Computed values

DFT (PBEsol) predicts that neutral Vac_Sb in Ba2BiSb2 (space group C2/m) (25 atoms per supercell, pure elements as reference) has a formation energy of 1.0 eV.
MACE-MPA-0 (machine-learned potential) gives neutral Vac_Co in fluorite-type CoSi2 (space group Fm-3m) (24-atom host supercell, Co-rich regime) a formation energy of 2.8 eV.
vdW-DF-cx predicts that neutral P_In (next to 1 P and 3 Sb) in ordered InP0.5Sb0.5 (space group P3m1) (36 atoms per supercell, pure elements as reference) (remark: doubtful: it includes the strain energy of another functional's geometry) has a formation energy of 1.5 eV.
revPBE+D3(BJ) gives neutral Ge_Si in ordered Ge1.5Si1.5N4 (space group P-6) (28 atoms per supercell, pure elements as reference) (remark: doubtful: it includes the strain energy of another functional's geometry) a formation energy of 2.6 eV.
AM05 predicts that neutral Vac_Mo in Ti2NbMoN4 (space group P-3m1) (32 atoms per supercell, pure elements as reference) (remark: doubtful: it includes the strain energy of another functional's geometry) has a formation energy of 3.2 eV.
revTPSS gives neutral O_i in FeAl6 (space group Cmcm) (28-atom host supercell, Al-rich regime) (remark: doubtful: it includes the strain energy of another functional's geometry) a formation energy of -2.2 eV.
MACE-MPA-0 (machine-learned potential) predicts that neutral Sn_Ge (next to 3 S and 3 Se) in SnGe2SSe2 (space group P3m1) (24 atoms per supercell, pure elements as reference) has a formation energy of -0.4 eV.
DFT (PBE) gives a neutral Cd-on-Hg antisite in CdHgSSe (space group R3m) (28-atom cell, from the pure elements) a formation energy of -1.0 eV.
DFT (PBEsol) gives neutral Vac_B in KBe2BO3F2 (space group R32) (36 atoms per supercell, pure elements as reference) a formation energy of 11.7 eV.
PET-OMAD-S (machine-learned potential) predicts that neutral S_Se (site 2 of 5) in Cd3Zn3SSe5 (space group P3m1) (36 atoms per supercell, pure elements as reference) has a formation energy of -0.3 eV.
DFT (r2SCAN) predicts that neutral Vac_H in NaHS (space group P21/m) (36 atoms per supercell, pure elements as reference) has a formation energy of 1.5 eV.
DFT (LDA) predicts that neutral Y_In in YScInN3 (space group P3m1) (24 atoms per supercell, pure elements as reference) (remark: doubtful: it includes the strain energy of another functional's geometry) has a formation energy of -4.1 eV.
DFT (PBE) predicts that neutral Hf_Ti (next to 6 N) in Hf2TiCN2 (space group P3m1) (36 atoms per supercell, pure elements as reference) has a formation energy of -0.2 eV.
PET-OMat-S (machine-learned potential) predicts that neutral Vac_P (next to 1 Ga and 3 In) in InGa3P3As (space group P3m1) (32 atoms per supercell, pure elements as reference) has a formation energy of 1.8 eV.
DFT (PBEsol) gives neutral Vac_Se in CuRh2Se4 (space group I41/amd) (28 atoms per supercell, pure elements as reference) a formation energy of 2.2 eV.
r2SCAN+D3(BJ)-ATM gives neutral Vac_Bi (site 1 of 2) in ordered Bi2S1.5Te1.5 (space group P-1) (30 atoms per supercell, pure elements as reference) (remark: doubtful: it includes the strain energy of another functional's geometry) a formation energy of 2.2 eV.
DFT (PBEsol) gives neutral H_i in MgGaAlO4 (space group Imma) (28 atoms per supercell, pure elements as reference) a formation energy of 3.2 eV.
PET-OMAD-S (machine-learned potential) gives a neutral In-on-Al antisite in InAlSb2 (space group P-4m2) (32-atom cell, from the pure elements) a formation energy of 0.1 eV.
DFT (PBEsol) gives neutral Ti_Mo in TiMoN (space group P3m1) (27 atoms per supercell, pure elements as reference) a formation energy of -1.6 eV.
DFT (PBEsol) predicts that neutral Ti_Ta in TiTaSi4 (space group Amm2) (30 atoms per supercell, pure elements as reference) has a formation energy of -1.0 eV.
PET-MAD-S 1.6 (machine-learned potential) gives neutral N_i in InGaNAs (space group R3m) (-1% biaxial strain in the (0001) plane of the ordered structure, 28-atom supercell, referenced to the pure elements) a formation energy of 2.7 eV.
RPBE predicts that a neutral Sb vacancy in InGaSbBi (space group R3m) (28-atom cell, from the pure elements) has a formation energy of 1.6 eV.
DFT (PBEsol) gives neutral H_i in FeN (space group I-4m2) (32-atom supercell at +2.4% equibiaxial strain parallel to (001), Fe-rich growth conditions) a formation energy of 0.3 eV.
DFT (PBEsol) gives a neutral O vacancy (site 4 of 6) in Ba2SrTi3O9 (space group P4mm) (30-atom cell, from the pure elements) a formation energy of 5.2 eV.
DFT (r2SCAN) predicts that a neutral Hf vacancy (site 2 of 2) in Hf2ZrSe3Te3 (space group P3m1) (36-atom cell, from the pure elements) (remark: doubtful: it includes the strain energy of another functional's geometry) has a formation energy of 5.0 eV.
SevenNet-l3i5 (machine-learned potential) gives neutral Vac_Si (site 3 of 3) in Sn2Si3C2Ge3 (space group P1) (30 atoms per supercell, pure elements as reference) (remark: doubtful: it relaxed to a cell whose proportions differ from the given one's by over 8%) a formation energy of 0.1 eV.
AM05 predicts that neutral As_P in Al3PAs2 (space group P3m1) (24 atoms per supercell, pure elements as reference) (remark: doubtful: it includes the strain energy of another functional's geometry) has a formation energy of 0.2 eV.
AM05 predicts that a neutral Ni vacancy in LiNiAl2 (space group Fm-3m) (32-atom cell, from the pure elements) (remark: doubtful: it includes the strain energy of another functional's geometry) has a formation energy of 2.7 eV.
DFT (PBE) predicts that a neutral Cu interstitial in zinc-blende GaAs (space group F-43m) (32-atom cell, Ga-rich) (remark: doubtful) has a formation energy of 1.8 eV.
DFT (LDA) gives neutral Vac_S (site 4 of 4) in TiMo3S8 (space group P-6m2) (36 atoms per supercell, pure elements as reference) (remark: doubtful: it includes the strain energy of another functional's geometry) a formation energy of 3.6 eV.
SevenNet-0 (machine-learned potential) predicts that neutral Mg_Zn (site 1 of 2) in ordered Mg0.25Zn0.75O (space group I-42m) ((001) biaxial strain ε = +2.4%, 32-atom cell, relative to the pure elements) has a formation energy of -2.4 eV.
DFT (PBEsol) predicts that neutral Ge_i in PbGeSi14 (space group P-42m) (32 atoms per supercell, pure elements as reference) has a formation energy of 2.2 eV.